DFT results

[GGA-PBEsol] clean Mo(110) surface, band of the symmetric Si-C stretch of CH3 bonded to Mo and Si (one mode per cell) at the reacting site before the step F* + SiMe3* → SiMe3F (earlier: SiMe3F dissociates at its bond to F), 1.1 nm² cell (remark: not checked against measurements): IR intensity per cell with the field normal to the surface = 2.8 km/mol
[r²SCAN molecular dynamics] amorphous HfO2 with 6.7 OH per nm², then modified (added HCl: 5.0 per nm²), recoil ejection of HfCl2 from the surface, kick along the outward normal to the group HfCl2 as a whole, which has 4 Hf-O and 1 Hf-Cl bonds to the surface and whose Hf lies 1.85 Å below the highest atom, 1.19 nm² cell at 0 K, one trajectory after a recoil of 7.127 eV, the departing fragment being the kicked atoms with any ligands that hung on them, less any that have broken away (remark: may be off, as the trajectory didn't conserve energy well; a learned potential made the glass): E_kin,n of the outgoing fragment at 23.8 fs = 5.20 eV, E_kin,n of the outgoing fragment at 52.3 fs = 2.70 eV, E_kin,n of the outgoing fragment at 94.3 fs = 1.15 eV, E_kin,n of the outgoing fragment at 158.8 fs = 0.62 eV, E_kin,n of the outgoing fragment at 229.3 fs = 0.59 eV, E_kin,n of the outgoing fragment at 307.3 fs = 0.55 eV
[HSE06 hybrid DFT] alpha-Al2O3 [R-3c], Ga on Al's site next to interstitial Cu, charge +2, spin 1/2, about C1 symmetry, nucleus: Ga with 6 O at 1.86 to 2.17 Å, part of the defect, 3.76 Å from the atom with the most spin (remark: the isotropic part lacks core polarization): isotropic hyperfine parameter a(⁶⁹Ga) = 5.21 MHz, ⁶⁹Ga anisotropic hyperfine parameter b (A∥ = a + 2b) = 1.28 MHz
[r²SCAN molecular dynamics] Si(111), with one H on each top Si atom, after 5.2 exchanges per nm² of H for F, one impact of a neutral 25 eV Ar atom, incident along the normal, aimed at a point 0.1 Å from the highest Si atom, on a line that passes 0.10 Å from H 1.5 Å above the top and 0.10 Å from Si at the top, slab at 0 K, depths below the host's highest atom, negative above it (remark: one trajectory, not a mean): kinetic energy of the substrate at t = 332.2 fs = 2.42 eV
[r2SCAN meta-GGA] amorphous 4:1:1 indium-gallium-zinc oxide, O atom (neighbours Zn at 1.97 Å (which has 4 O), In at 2.09 Å (5 O), In at 2.09 Å (3 O); 3.5 Å from the defect) at an O vacancy with one H 4.2 Å away (charge 0; as H on metal; the missing O was bonded to 1 In and 2 Ga; the metals nearest to the vacant site are In at 1.9 Å, Zn at 2.0 Å, In at 2.4 Å, In at 2.5 Å and Ga at 3.4 Å) (remark: not checked against measurements; a learned potential made the glass; the structure isn't a minimum in HSE06; this form is never the stable one in HSE06): ¹⁷O isotropic hyperfine coupling constant = -35.3 MHz, ¹⁷O hyperfine coupling Axx (smallest-magnitude principal value) = -22.9 MHz, ¹⁷O hyperfine tensor eigenvalue of second-largest magnitude = -23.3 MHz, principal ¹⁷O HFCC (largest in magnitude) = -59.7 MHz
[r²SCAN with HSE06 band edges] luzonite-type Ga3AlAs4, potassium dopant on a gallium site (K_Ga), an ordered alloy, in the growth that favours it most, with chemical potentials relative to the elements of -1.08 eV for K and -0.71 eV for Ga (remark: not converged with the cell's size; not checked against measurements): formation energy (EF = Eg/2) = 3.50 eV
[HSE06 on r²SCAN geometries] SiC [F-43m], interstitial He at the C core of the 90° Shockley partial, Burgers vector 1/6⟨112⟩, line along ⟨110⟩, glide plane (111), core structure: glide set, with the double-period reconstruction, one defect per 12.3 Å of line (remark: not checked against measurements): most stable charge state at the dislocation core with the Fermi level at mid-gap = 0.00 e, thermodynamically stable defect charge state in bulk, midgap Fermi level = 0.00 e
[RPBE] S in place of Al at the coincident-lattice interface between the Al-terminated (001) face of θ-CuAl2 and the N-terminated (0001) face of WC-type TaN, one solute atom per 1.08 nm², matched at 3:15 surface cells, rotated by 15°, TaN strained by 0.1% and -3.7% (remark: not checked against measurements; an idealized interface, with no sites tried inside the TaN; the solute relaxes over 1 Å off that site): impurity segregation energy at the most favourable site with respect to a substitutional lattice site in bulk CuAl2 (negative = exothermic) = -1.35 eV
[rev-vdW-DF2] bare Al(111) surface, ordered monolayer of the phosphonic acid C8H19O3P (R-PO(OH)2 → RPO3H* + ½ H2, R = octyl), 4.84 molecules per nm², 1 per cell (remark: this kind of calculation missed its lab check; such changes were mostly too negative; a thicker slab binds a little more weakly): coating-induced work function change = -2.09 eV
[B3LYP-D4/C-PCM] intermediate 2 of the aqueous Si(OH)3-OSiH3 + H3PO4 reaction (Si-O bond breaking, cluster model of SiO2), 1 further explicit water, etchant at 1 mol/L, associative path; at this point: adduct: Si-O bond distance (bond to the leaving group) = 1.914 Å
[r2SCAN meta-GGA] extra Co atom in H-free amorphous silicon oxycarbide with 9% C, charge +1, Fermi level at mid-gap, mean over cells' lowest sites (remark: not checked against measurements; the glass is a bond-switching model): incorporation energy with respect to bulk Co = 2.57 eV, solution energy referenced to the isolated Co atom = -2.06 eV
[r²SCAN+rVV10] bare anatase TiO2(101), etch step NF3(g) → F (on 1 Ti) + F (on 2 Ti) + NF (on 1 O), which frees NOF, with the surface's Ti-O and Ti-O parted (NF3 breaking its N-F bond), 1.16 nm² cell: F-N separation at the saddle point (bond broken in the reaction) = 1.90 Å, ν_imag of the transition state (lower bound) = 250 1/cm
[PBEsol+SOC + Landauer transport] Si at the Σ17 (530)[001] symmetric tilt grain boundary in bcc W, interstitial, 1.14 solute atoms per nm² (remark: the same calculation in r2SCAN missed its lab check on pure metals' clean boundaries; may not be converged): solute-induced increase in specific grain boundary resistance = -0.030 fΩ m², specific resistance = 1.59 fΩ m², average probability of electron reflection = 55.5 %, Landauer conductance per unit area = 0.3479 ×10¹⁵ S/m²
[HSE06+D3(BJ)] interstitial hydrogen close to the interface of a-Al2O3 on 1L WSe2, 4.8 Å into the amorphous Al2O3 from interface 1, bonded to 1 O at charge +1, bonded to 2 Al at charge -1 (remark: one site in one model; its depth differs with its charge): net magnetic moment (spin only) in charge state -1 = 0.00 Bohr magnetons, nearest-neighbour distance of the H atom (H–Al), q = -1 = 1.677 Å, q_IAO(H), charge state -1 = -0.28 e
[PBEsol ΔSCF on r²SCAN+rVV10 geometries] clean Cu(111) surface, F atom (in F5Mo; bonded to Mo, and to Cu of the surface; F-Mo 1.94 Å, F-surface Cu 2.14 Å; one of 2 alike) of the adsorbed product of the step MoF6 → MoF5* + F*, coverage 1.14 per nm² (remark: its lab check passed, but had no case like this; may be in another magnetic state; the product may have lower forms): F 1s BE (vs. EF, one-point calibration to experiment) = 683.77 eV
[harmonic transition-state theory on RPBE//rev-vdW-DF2] reaction Al(N(CH3)2)2(hfac)* → Al(N(CH3)2)2* + hfac* on Al/Cu-terminated η2-CuAl(001) (axes b < c < a), hfac: hexafluoroacetylacetonate (remark: the barrier may be too low, as DFT didn't follow the whole path): log10 k_fwd (s⁻¹) at 200 °C = 4.8, log10 k_fwd (s⁻¹) at 300 °C = 6.2, log10 k_fwd (s⁻¹) at 400 °C = 7.2, log10(k_rev/s⁻¹) at 300 °C, per site at unit coverages = 5.8, log₁₀ of the surface reaction probability per collision from the gas phase at 300 °C = -5.5
[r2SCAN meta-GGA] substitutional W (Ni site) at the (011) twin boundary of NiSi in the MnP structure, 1.51 solute atoms per nm²: nearest-neighbor W-Si distance (shortest) = 2.35 Å, nearest-neighbor W-Ni distance (shortest) = 2.70 Å, Bader-analysis charge state of the tungsten solute (negative = electrons gained) = 0.12 e, grain boundary expansion relative to the clean boundary, measured along the boundary normal = 0.07 Å
[HSE06 hybrid DFT] wurtzite AlN, nitrogen–boron defect pair (N_i–B_Al), charge 0, spin 1/2, about Cs symmetry, nucleus: N with 1 B at 1.64 Å and 3 Al at 1.91 to 1.95 Å, 2.59 Å from the atom with the most spin, mean of 2 alike: ¹⁴N A-tensor eigenvalue of smallest magnitude = 5.38 MHz, nitrogen-14 hyperfine interaction tensor eigenvalue with the middle absolute value = 5.41 MHz, ¹⁴N hyperfine A-tensor eigenvalue with the largest absolute value = 9.59 MHz, core spin-polarisation contribution to the ¹⁴N Fermi contact term = -1.14 MHz
[r²SCAN+rVV10] adsorbate-free GaAs(110), reaction AsH3(g) → AsH2* + H* (dissociative adsorption; AsH2 goes to the Ga atom and H to the P atom) at two bonded surface atoms (bare Ga and bare P), 1.35 nm² cell (remark: this method missed its lab check on barriers; the saddle may be that of another motion): activation energy from an intermediate = 1.02 eV, transition state energy with respect to the isolated reactants = 0.23 eV, reverse barrier from an intermediate = 0.41 eV
[non-spin-polarized r²SCAN+rVV10//rev-vdW-DF2] reaction CH2NH* → CHNH* + H* on D023-ZrAl3(110) (remark: the same calculation in rev-vdW-DF2 missed its lab check; these minima needn't be the lowest): Ea (forward, from the last local minimum before the TS) = 0.801 eV, intrinsic reverse barrier from the local minimum adjoining the transition state on the product side = 0.200 eV
[r2SCAN meta-GGA] In-doped wurtzite CdS (P6₃mc) with In on 2.78% of the Cd sites (5.5×10²⁰ cm⁻³), periodic array of neutral dopants, at the undoped r2SCAN+rVV10 lattice (remark: not checked against measurements): mean stress-free linear lattice strain = 0.170 %, eigenstrain along the c axis = 0.275 %, lattice strain ε⊥c for an unconstrained cell = 0.117 %, ratio of linear lattice strain to dopant concentration, ε/N = 3.06 Å3, calculated change in Eg due only to the lattice strain from the dopants = -0.016 eV
[rev-vdW-DF2] α-quartz SiO2(0001) with 9.7 geminal silanols per nm², ordered monolayer of the aminosilane C15H36N2Si (O-H* + R-SiMe2(NMe2) → O-SiMe2R* + HNMe2, R = 11-aminoundecyl), 1.95 molecules per nm², 2 per cell (remark: this kind of calculation missed its lab check; such tilts were far too large): average cant angle of the tails, measured from the surface normal = 68 deg
[RPBE//rev-vdW-DF2] SiHCl3(ads) on TaSi2(10-12) with Si termination and a precoverage of 7.9 Si/nm², 1.53 nm² cell (remark: the same calculation in rev-vdW-DF2 missed its lab check on clean surfaces): E_ads (negative if bound) = 0.27 eV
[rev-vdW-DF2] amorphous InGaZnO4 surface with 6.9 OH groups per nm², band of the O-H stretch of hydrogen-bonded OH bonded to two Zn (mixed with the O-H stretch of hydrogen-bonded OH bonded to In and Zn; one mode per cell) at the reacting site before the step O-H* + O-SiH2(NEt2)* → (O)2SiH2* + HNEt2 (earlier: SiH2(NEt2)2 binds at O-H and loses NEt2 as HNEt2), 1.2 nm² cell (remark: one small patch, and a learned potential made the glass): average length of the stretching bonds = 0.985 Å
[r2SCAN meta-GGA] amorphous 5:1:3 indium-gallium-zinc oxide, In atom (bonded to 5 O; 3.79 Å from the defect) at an O vacancy holding one H (charge -1; as H on metal; the missing O was bonded to 4 In; nearest metals In at 1.7 Å, In at 1.8 Å, In at 2.2 Å, In at 2.4 Å and Zn at 3.2 Å) (remark: not checked against measurements; a learned potential made the glass; it may ionize in a larger cell; metals trap two of the electrons, and in HSE06 such forms are almost never as stable as charge +1; without the cell's charged background, about 0.2 eV higher per unit of positive charge; with the core hole its sign may differ): initial-state ΔBE(In 1s) vs. the In mean in the defect-free film = -0.08 eV, defect-induced initial-state shift in the In 1s binding energy of the same atom = 0.03 eV
[r2SCAN meta-GGA] amorphous 1:4:1 indium-gallium-zinc oxide, Ga atom (bonded to 4 O; 3.28 Å from the defect) at an O vacancy (charge 0; the missing O was bonded to 1 In, 1 Ga and 1 Zn; nearest metals Ga at 1.5 Å, In at 1.8 Å, Zn at 2.5 Å, Ga at 3.3 Å and Ga at 3.5 Å) (remark: not checked against measurements; a learned potential made the glass; with the core hole its sign may differ): initial-state ΔBE(Ga 1s) vs. the Ga mean in the defect-free film = -0.04 eV, defect-induced initial-state shift in the Ga 1s binding energy of the same atom = 0.08 eV
[HSE06 on r²SCAN geometries] amorphous 5:1:6 indium-gallium-zinc oxide, O atom (bonded to 3 In and 1 Ga; 3.06 Å from the defect) at an O vacancy with one H 2.1 Å away (charge -1; as H on metal; the missing O was bonded to 2 In and 2 Zn; the metals nearest to the vacant site are In at 1.4 Å, Zn at 2.2 Å, Zn at 2.6 Å, Zn at 2.7 Å and In at 2.7 Å) (remark: such values missed their lab check; a learned potential made the glass; the structure isn't a minimum in HSE06; it may ionize in a larger cell; metals trap two of the electrons, and in HSE06 such forms are almost never as stable as charge +1): C_Q(¹⁷O) = 2.11 MHz
[rev-vdW-DF2//r²SCAN+rVV10] SiHCl3 on wurtzite ZnO(0001) hydroxylated with 5.6 bridging OH per square nanometre, coverage 0.92 per nm², reacted: split into SiHCl2 (on O) and Cl (on Zn), 1 Si-Cl bond opened (remark: not checked against measurements; the slab has an unscreened polarization field; other products may be lower): E_ads for reactive adsorption from the gas phase (negative if exothermic) = -2.99 eV
[transition-state theory with Eckart tunneling on ωB97M-V//ωB97X-D3(BJ)] gas-phase ligand exchange Al(CH3)2Cl + Si(CH3)3(N(CH3)2) → Al(N(CH3)2)(CH3)2 + SiCl(CH3)3 (remark: not checked against measurements): base-10 logarithm of the high-pressure-limit probability of reaction per collision at 100 °C = -12.5, base-10 logarithm of the high-pressure-limit probability of reaction per collision at 200 °C = -11.5, base-10 logarithm of the high-pressure-limit probability of reaction per collision at 300 °C = -10.8, base-10 logarithm of the high-pressure-limit probability of reaction per collision at 400 °C = -10.2
[r²SCAN+rVV10] clean Ir(111) surface, band of the rock of CH3 bonded to Si (the highest in wavenumber of 3 such; 3 modes per cell) at the reacting site before the step Cl* + SiMe3* → SiMe3Cl (earlier: SiMe3Cl dissociates at its bond to Cl), 1.0 nm² cell (remark: such values missed their lab check in r2SCAN+rVV10): ν̃_harm of the band's lowest-wavenumber component = 818 1/cm, harmonic wave number of the uppermost mode in the band = 832 1/cm
[HISS] V_O near the SiO2/GaN interface on the polar faces of GaN, 1.2 Å into the amorphous SiO2 from interface 1, the Ga face, (0001), of GaN against SiO2 (remark: one site in one model; shallow levels aren't counted): thermodynamically stable charge state for EF at the GaN valence band maximum = 2 e, stable charge state at the CBM of GaN = 0.00 e
[HSEsol] rhombohedral LaAlO3 [R-3c], vacancy–hafnium defect pair (v_La–Hf_Al), in its lowest form at each charge (remark: rough, as the host's stress is far from linear; not checked against measurements): relaxation volume (charge state -2, electron reservoir at the VBM) = 13.7 Å3, relaxation volume at charge -2, Fermi level at the bottom of the conduction band = 17.3 Å3, gradient of formation energy against tensile biaxial strain, (001) plane, charge -2, p-type limit (EF at VBM) = -234 meV/%, strain sensitivity of the defect formation energy under [100] uniaxial tensile stress, signed minimum over orientations (q = -2, Fermi level at VBM) = -95 meV/%, formation energy change per unit tensile strain under [100] uniaxial stress, highest value over orientations, q = -2, EF at the valence band maximum = -10 meV/%